DFT results

NaCuS2 in P21/c by HSE => theoretical E_gap 1.72 eV
CaN2 in I4/mmm, no. 139 by r²SCAN => average volume per atom 12.9 Å³ per atom
AuInSe2 in I-42m, no. 121 by r²SCAN => average volume per atom 28.9 Å³ per atom
LiScSi2O6 in C2/c by r²SCAN => G-modulus 66 GPa, E 166 GPa
Fe2CuSn2 in Pmma, no. 51 by r²SCAN => largest site-resolved magnetic moment 2.59 Bohr magnetons, μ0M 0.00 T, magnitude of the spin polarisation P at the Fermi energy 0.00 %, magnetic energy difference ΔE = E_other − EFM (lowest-energy other order) -17 meV per magnetic atom
TbPtCdIn4 in P4/mmm by r²SCAN => compression modulus 79 GPa
Mg3In in P6_3/mmc, no. 194 by DFT-LDA => formation energy -0.11 eV per atom
Hf(CN2)2 in Pbcn, (001) surface by r2SCAN+rVV10 => surface energy σ 0.66 J m⁻²